First-principles data

cubic Y2O3 (Ia-3), Ca on Y's site next to interstitial H, charge -1, spin 1/2, on the Y site with 6 O at a mean 2.28 Å, about C1 symmetry, nucleus: Ca with 6 O at 2.36 to 2.38 Å, part of the defect, 4.15 Å from the atom with the most spin by DFT-HSE06 (remark: this charge is never the stable one; the isotropic part lacks core polarization) → isotropic ⁴³Ca hyperfine coupling a -2.46 MHz, axial ⁴³Ca hyperfine coupling b (A∥ = a + 2b) -0.51 MHz
α-Al2O3 (R-3c), H–Ca complex (H_i–Ca_Al), charge +2, spin 1, about C1 symmetry, nucleus: Ca with 6 O at 2.08 to 2.42 Å, part of the defect, 4.11 Å from the atom with the most spin by r²SCAN on HSE06 geometries (remark: the isotropic part lacks core polarization) → isotropic ⁴³Ca hyperfine coupling a -13.1 MHz, axial ⁴³Ca hyperfine coupling b (A∥ = a + 2b) -1.60 MHz